w-AlN, Ir$_\text{Al}$, charge 0, spin 1, about C3v symmetry, nucleus: Al with 4 N at 1.88 to 1.91 Å, 2.96 Å from the atom with the most spin, mean of 3 alike by PBEsol on HSE06 geometries → ²⁷Al nuclear quadrupole coupling constant (NQCC) -2.44 MHz, net spin within the atom's Voronoi cell 0.003 electrons